- CrCoCuPb (#216): MACE-MPA-0 (machine-learned potential) shear modulus (Hill average) 19.42 GPa, Young's modulus (Hill average) 54.93 GPa, elastic constant C11 109.1 GPa, elastic constant C12 105.9 GPa, elastic constant C44 57.10 GPa, Poisson's ratio (Hill average) 0.414